DFT results

Within r2SCAN, Ca3Si8P14 (P21/c, #14) is found to have an energy of formation of -0.5 eV per atom.
Within r²SCAN+U, GeVO4 (I41md, #109) is found to have an energy of formation of -2.2 eV per atom.
Within r²SCAN+rVV10, In2SnS (I-42d, #122) is found to have an energy of formation of -0.3 eV per atom.
Y12Co6Ga (Im-3, #204) was studied in r2SCAN, where its energy of formation equals -0.1 eV per atom.
Within r²SCAN+rVV10, potassium hexahydroxoplumbate(IV) (R-3, #148) is found to have an energy of formation of -1.3 eV per atom.
Within r2SCAN, LiSrSb (Pnma) is found to have an energy of formation of -1.1 eV per atom.
Within r²SCAN+rVV10, BaCuTeF (P21/m, #11) is found to have an energy of formation of -2.2 eV per atom.
chalcopyrite CaGeN2 was studied in r2SCAN, where its energy of formation equals -0.8 eV per atom.
Sm2Pt3Ge5 (Ibam) was studied in r2SCAN, where its energy of formation equals -0.9 eV per atom.
HfMoSb4 (Cm, #8) was studied in HSEsol, where its energy of formation equals -0.3 eV per atom.
Ca2RuIrO6 (P21/c, #14) was studied in HSE06, where its energy of formation equals -1.8 eV per atom.
Within r²SCAN+rVV10, AgCdInSe3 (Cm, #8) is found to have an energy of formation of -0.6 eV per atom.
Within r²SCAN+U+rVV10, Ni7(PO4)6 (P-1, #2) is found to have an energy of formation of -1.8 eV per atom.
Within HSE06, ordered In1.5Ga0.5O3 (R-3, #148) is found to have an energy of formation of -1.7 eV per atom.
WCo7 (P-6m2, #187) was studied in r2SCAN, where its energy of formation equals 0.2 eV per atom.
Within r²SCAN+rVV10, NaAgCdS2 (P2/m, #10) is found to have an energy of formation of -0.7 eV per atom.
Within r2SCAN, FeB-type titanium monosilicide is found to have an energy of formation of -0.8 eV per atom. When TiSi (Pnma) is measured, the formation enthalpy is -39.2 kcal/mol (orthorhombic).
YCoSn (Pnma, #62) was studied in r2SCAN, where its energy of formation equals -0.5 eV per atom.
ytterbium niobate (C2/c, #15) was studied in r2SCAN, where its energy of formation equals -3.3 eV per atom.
Cu2MgSnTe4 (I-42m, #121) was studied in r²SCAN+rVV10, where its energy of formation equals -0.4 eV per atom.
Within r2SCAN, La3SnSi (Cmmm) is found to have an energy of formation of -0.8 eV per atom.
Cu2CdSiTeS3 (Pmn21, #31) was studied in r2SCAN, where its energy of formation equals -0.5 eV per atom.
VRu3 (P63/mmc, #194) was studied in r2SCAN, where its energy of formation equals -0.1 eV per atom.
Sc2AsO2 (I4/mmm, #139) was studied in r2SCAN, where its energy of formation equals -2.8 eV per atom.
Within r²SCAN+U, BiV2O6 (P-1) is found to have an energy of formation of -2.1 eV per atom.
Tl-1201 (TlSr2CuO5) was studied in r2SCAN, where its energy of formation equals -1.8 eV per atom.
Hf2Fe7 (C2/m, #12) was studied in r2SCAN, where its energy of formation equals -0.1 eV per atom.
Cu2TcI6 (R-3, #148) was studied in r2SCAN, where its energy of formation equals -0.2 eV per atom.
Within HSE06, Sr2OTe (P4/nmm) is found to have an energy of formation of -2.4 eV per atom.
Within r2SCAN, alpha-quartz silica (P3121, #152) is found to have an energy of formation of -3.0 eV per atom. As measured, it has a formation enthalpy of -910.94 kJ/mol, or -3.1471 eV/atom (alpha quartz).
Sc3Ag4Al4 (Immm, #71) was studied in r2SCAN, where its energy of formation equals -0.3 eV per atom.
V3Ga2N (P4132) was studied in r2SCAN, where its energy of formation equals -0.7 eV per atom.